First-principles data

With HSE06 ΔSCF, we obtain for an O atom (bonded to 3 Al at 1.74 to 1.81 Å; 4.7 Å into the amorphous Al2O3 from the interface) in a stack of a-Al2O3-coated a-Si3N4 (remark: atoms' shifts narrowly missed their lab check; one small model of the interface) a core-level O 1s binding-energy shift (relative to the mean line inside the amorphous Al2O3) of 0.29 eV. Calculations on a Ga atom (bonded to 4 O; 3.68 Å from the defect) at an O vacancy (charge +2; the missing O was bonded to 4 Zn; nearest metals Zn at 2.1 Å, Zn at 2.4 Å, Zn at 2.5 Å, Zn at 2.9 Å and Ga at 3.0 Å) in amorphous gallium-zinc oxide (1:2 Ga:Zn) with r²SCAN (remark: such values missed their lab check; a learned potential made the glass; includes a lasting rearrangement of the glass) yield a quadrupole coupling C_Q of ⁷¹Ga of 18.5 MHz and a field-gradient asymmetry η of 0.25. Calculations on the reaction NiO(EtCp)* → Ni(EtCp)* + O* on Ni(111) with harmonic transition-state theory on r2SCAN+rVV10//rev-vdW-DF2 (remark: the same calculation in rev-vdW-DF2 missed its lab check on barriers) yield a log10 of the forward rate constant in s⁻¹ (200 °C) of 9.6, a log10 of the forward rate constant in s⁻¹ (300 °C) of 10.2, a log10 of the forward rate constant in s⁻¹ (400 °C) of 10.5 and a log10 of the backward rate constant in s⁻¹ (300 °C, per site at unit coverages) of 10.5. With ωB97M-V//PBE0-D3(BJ), we obtain for the gas-phase reaction SiF(CH3)3 → SiF(CH2)(CH3)2 + H (remark: not checked against measurements) a reaction enthalpy at 298 K of 426.9 kJ/mol.